Simulation summary

Calculations on InCu₂Sb (P-6m2) with AM05 yield a mean density of states in a window of roughly ±0.2 eV centred on E_F of 0.292 states/eV per atom, an average v_F of 10.31 10⁵ m/s, a Hill-averaged shear modulus G_H of 30.80 GPa, a Young's modulus (Voigt–Reuss–Hill average) of 82.61 GPa, an elastic stiffness coefficient c11 of 116.6 GPa and an elastic stiffness coefficient c12 of 86.72 GPa. With DFT (LDA), we obtain for RhPd₂(0001) (P-3m1) (slab thickness = 13.5 Å) a mean density of states in a window of roughly ±0.2 eV centred on E_F of 2.160 states/eV per atom. Calculations on NiCuAl(010) (Cm) (slab thickness = 4.1 Å) with DFT-r2SCAN yield a mean density of states in a window of roughly ±0.2 eV centred on E_F of 0.780 states/eV per atom. Calculations on ordered Zr₀.₅Ti₀.₅Si(100) (Pmn2₁) (slab thickness = 5.6 Å) with DFT (LDA) yield a mean density of states in a window of roughly ±0.2 eV centred on E_F of 0.564 states/eV per atom.